cesium hexafluorovanadate(V) (space group #216) was studied in r2SCAN (remark: doubtful), where its theoretical density equals 2.774 g/cm3 and its lattice constant a equals 8.934 Å.

Within r2SCAN, HgMn2STe4Zn2 (space group #1) is found to have a theoretical density of 5.644 g/cm3, an average distance from each atom to its closest neighbor of 2.552 Å, a lattice constant a of 7.514 Å, a b lattice parameter of 7.531 Å, a unit-cell parameter c of 11.48 Å and a mean bond length between the Mn site and its 4 nearest neighbours of 2.658 Å.

Within r2SCAN, InO3Sb (space group #62) is found to have a theoretical density of 7.013 g/cm3, an average distance from each atom to its closest neighbor of 2.059 Å, a lattice constant a of 6.159 Å, a b lattice parameter of 8.001 Å, a unit-cell parameter c of 5.470 Å and a mean bond length between the Sb site and its 8 nearest neighbours of 2.585 Å.

AlCoNbNi (space group #216) (under biaxial strain of -1% in the (001) plane) was studied in PBEsol, where its theoretical density equals 7.700 g/cm3, its average distance from each atom to its closest neighbor equals 2.553 Å, its minimum first-shell distance around Ni equals 2.553 Å, its distance from nickel to the furthest atom in its first coordination sphere equals 2.553 Å and its out-of-plane strain normal to (001) equals 1.672 %.

Al2Mo4Nb3 (space group #164) was studied in r2SCAN, where its theoretical density equals 8.078 g/cm3, its average distance from each atom to its closest neighbor equals 2.645 Å, its lattice constant a equals 4.534 Å, its unit-cell parameter c equals 8.274 Å and its mean bond length between the Al site and its 14 nearest neighbours equals 2.955 Å.

In2SnSe3 (space group P21/m) was studied in r²SCAN+rVV10, where its theoretical density equals 6.195 g/cm3, its average distance from each atom to its closest neighbor equals 2.869 Å, its lattice constant a equals 7.147 Å, its b lattice parameter equals 4.150 Å, its unit-cell parameter c equals 10.58 Å and its interaxial angle β in the conventional cell equals 90.26 deg.

Within r2SCAN, CdPb4SeTe4 (space group #44) is found to have a theoretical density of 7.564 g/cm3, an average distance from each atom to its closest neighbor of 2.984 Å, a lattice constant a of 4.575 Å, a b lattice parameter of 31.33 Å, a unit-cell parameter c of 4.689 Å and a mean bond length between the Pb site and its 4 nearest neighbours of 3.183 Å.

TiGa4 (space group Im-3m) was studied in PBEsol, where its theoretical density equals 5.252 g/cm3, its average distance from each atom to its closest neighbor equals 2.560 Å, its lattice constant a equals 5.912 Å and its mean bond length between the Ti site and its 8 nearest neighbours equals 2.560 Å.